DFT results

HSE06 predicts that the point defect $\mathrm{C_{Si}}$ in β-silicon nitride (charge +1, spin 1/2, about Cs symmetry, nucleus: C with 3 N at 1.37 to 1.40 Å, part of the defect, 2.51 Å from the atom with the most spin) has a smallest-magnitude principal value of the ¹³C hyperfine tensor of -0.36 MHz, a middle principal component of the carbon-13 HFC tensor (ordered by magnitude) of -0.70 MHz, a ¹³C hyperfine principal value A$_{zz}$ (largest in magnitude) of 1.98 MHz and a core-polarization correction to the ¹³C Fermi-contact hyperfine coupling of -0.07 MHz. RPBE//rev-vdW-DF2 predicts that HF* ⟶ F* + H* at the Si-terminated RhSi(011) surface (MnP structure, lattice constants b < a < c) (remark: not checked against measurements) has a ΔE$_{rxn}$ (species adsorbed separately) of -1.51 eV. BEEF-vdW on rescaled rev-vdW-DF2 geometries predicts that Zn in place of one Ta atom 4.2 Å below the Si-terminated TaSi2(10-12) surface (remark: the same calculation in rev-vdW-DF2 missed its lab check on pure metals) has a formation energy of substitutional Zn on the Ta site (referenced to the elemental solids) of 3.75 eV. harmonic transition-state theory on optB88-vdW//rev-vdW-DF2 gives the ScI$_3$ + AlH$_2$ → AlH$_2$I + ScI$_2$ reaction with all species adsorbed on Al/Sc-terminated Al$_3$Sc(111) (remark: the same calculation in rev-vdW-DF2 missed its lab check on barriers) a log10 k$_{fwd}$ (s⁻¹ per site, unit coverages) at 200 °C of -1.8, a log10 k$_{fwd}$ (s⁻¹ per site, unit coverages) at 300 °C of 0.7, a log10 k$_{fwd}$ (s⁻¹ per site, unit coverages) at 400 °C of 2.4 and a log₁₀(k_−1/s⁻¹), reverse step, per site with θ = 1 for each reacting adsorbate, T = 300 °C of 10.4. r²SCAN+rVV10 gives the reaction O-H* + HfCp2Me2 → O-Hf(C5H5)2Me* + CH4 (HfCp2Me2 = bis(cyclopentadienyl)dimethylhafnium) at a full inhibitor layer of acetic acid (bound by AcOH + OH* → C2H3O2* + H2O; 3.4 per nm²), less one molecule per cell, on amorphous SiO2 with 4.1 OH per nm² (1.45 nm² cell) (remark: not checked against measurements; one patch of a glass that a learned potential made; the slab has a lower form) a TS energy relative to separated reactants of -0.04 eV, an activation energy from the adsorbed state of 0.73 eV, an E$_{TS}$(inhibited) − E$_{TS}$(uninhibited), each at its best site of 0.69 eV, a reaction energy to the adsorbed products, relative to the separated reactants of -2.01 eV and a reaction energy from the separated reactants to the separated products of -2.29 eV. r²SCAN-D4//ωB97X-D3(BJ) predicts that the electron-induced dipolar dissociation of gaseous WCl$_6$ into Cl⁻ and WCl$_5$⁺ (remark: not checked against measurements) has a thermodynamic threshold energy at 0 K of 7.22 eV. r2SCAN predicts that a Zn atom (bonded to 4 O; to 5 O without the defect; 2.42 Å from the defect) at an O vacancy holding one H (charge -1; as H on metal; the missing O was bonded to 1 In, 2 Ga and 1 Zn; nearest metals Ga at 1.8 Å, Ga at 2.1 Å, In at 2.3 Å, Zn at 2.4 Å and In at 3.7 Å) in non-crystalline InGaZnO$_4$ (remark: such values missed their lab check; a learned potential made the glass; metals trap two of the electrons, and in HSE06 such forms are almost never as stable as charge +1) has a ⁶⁷Zn quadrupolar coupling constant C_Q of 20.9 MHz and a quadrupole asymmetry parameter η of 0.38. r²SCAN+rVV10 predicts that antipolar Pbca ZrO$_2$ co-doped with 6.25% La and 3.12% Ce on the cation sublattice and charge-compensated by 1.56% vacancies on the O sublattice (stress-free, one quasi-random Zr29La2CeO63 cell) has a cell volume normalised by the number of cation sites of 34.59 Å³. transition-state theory on ωB97M-V//r²SCAN+rVV10 predicts that isopropoxodimethylaluminium adsorbed on a full inhibitor layer of (dimethylamino)trimethylsilane (bound by SiMe3(NMe2) + H* → SiC3H9* + C2H7N; 2.7 per nm²) on amorphous Al2O3 with 7.2 OH per nm² (1.11 nm² cell) (remark: not checked against measurements; one patch of a glass that a learned potential made; the slab has a lower form; with estimated vibrations) has an E$_a$(molecular desorption, 250 °C) in the Arrhenius rate law of 1.38 eV, a log10(k$_{des}$/s⁻¹) for molecular desorption at 150 °C of 6.7, a log10(k$_{des}$/s⁻¹) for molecular desorption at 250 °C of 9.9 and a log10(k$_{des}$/s⁻¹) for molecular desorption at 350 °C of 12.0. optB88-vdW//rev-vdW-DF2 predicts that SiH$_3$OC(CH$_3$)(CHC(CH$_3$)(O))/Cu(111) (remark: the same calculation in rev-vdW-DF2 missed its lab check; a lower, chelated state may have been missed; some starts fell apart, so it may be short-lived) has an adsorption energy, with more negative values meaning stronger binding of -0.70 eV and a formation energy relative to CH$_4$(g), H$_2$O(g), SiH$_4$(g) and H$_2$(g) of 4.29 eV. r²SCAN + T-matrix and Boltzmann transport gives the point defect $\mathrm{Y_{Si}}$ in Si (silicon) (charge +1, Y relaxed off the site, no free-carrier scattering, 1e20 defects/cm³, 300 K, relaxation-time approximation) (remark: this method missed its lab check on dopants that give free carriers; rough, as its electronic state depends on the k-points; sensitive to a small gap between the defect's levels) a ν at 50% cumulative κ$_L$ of 1.1 THz and a cutoff phonon mean free path for 50% accumulation of κ$_{lat}$ of 1900 nm. harmonic transition-state theory on RPBE//rev-vdW-DF2 predicts that the decomposition SiH$_3$CH$_2$CHCH$_2$* → SiH$_2$CH$_2$CHCH$_2$* + H* over Si-terminated PtSi(011), indexed with b < a < c (remark: the saddle has no imaginary mode on a rigid slab; the barrier may be too low, as DFT didn't follow the whole path) has a base-10 logarithm of the forward reaction rate constant in s⁻¹ at 200 °C of 5.0, a base-10 logarithm of the forward reaction rate constant in s⁻¹ at 300 °C of 6.1, a base-10 logarithm of the forward reaction rate constant in s⁻¹ at 400 °C of 6.9, a log₁₀(k_−1/s⁻¹), reverse step, per site with θ = 1 for each reacting adsorbate, T = 300 °C of 0.4 and a common logarithm of the reaction probability per molecule striking the surface from the gas at 300 °C of -5.7.